Ti2CoS3 [P6322] was studied in DFT-PBEsol (remark: not the ground state), where its energy of formation equals -1.11 eV per atom.

Within hybrid DFT (HSE06), Mg3NSb [Pm-3m] (remark: doubtful: it includes the strain energy of another functional's geometry) is found to have an energy of formation of -0.70 eV per atom.